DFT results

* Sr4Zn [No. 139]: r2SCAN meta-GGA ρ_calc 3.09 g/cm3, cohesive energy 1.79 eV per atom, electronic density of states at the Fermi level N(EF) 0.92 per eV per atom
* Y3VO6 [No. 148]: r2SCAN+U ρ_calc 5.05 g/cm3, signed distance to the hull of all other phases (positive above) 22 meV/atom
* antiperovskite Mg3SbN: r2SCAN meta-GGA ρ_calc 4.23 g/cm3, cohesive energy 3.25 eV per atom
* LiMn4N4 [No. 87]: r2SCAN meta-GGA ρ_calc 5.00 g/cm3, signed distance to the hull of all other phases (positive above) 90 meV/atom, cohesive energy 4.25 eV per atom, electronic density of states at the Fermi level N(EF) 0.34 per eV per atom
* layered perovskite strontium pyroniobate [No. 36]: r2SCAN meta-GGA ρ_calc 5.14 g/cm3, signed distance to the hull of all other phases (positive above) -9 meV/atom, cohesive energy 6.49 eV per atom [experiment: density = 5.206 g/cm³ (from XRD lattice parameters)]
* Zr5CuBi3 [No. 193]: r2SCAN meta-GGA ρ_calc 9.66 g/cm3, signed distance to the hull of all other phases (positive above) -67 meV/atom, cohesive energy 4.83 eV per atom, electronic density of states at the Fermi level N(EF) 0.50 per eV per atom
* NaLi2Sb [No. 225]: r2SCAN+rVV10 ρ_calc 3.38 g/cm3, signed distance to the hull of all other phases (positive above) -15 meV/atom, cohesive energy 2.49 eV per atom
* BaSr2Ti2O7 [No. 139]: r2SCAN meta-GGA ρ_calc 5.41 g/cm3, signed distance to the hull of all other phases (positive above) 3 meV/atom, cohesive energy 6.28 eV per atom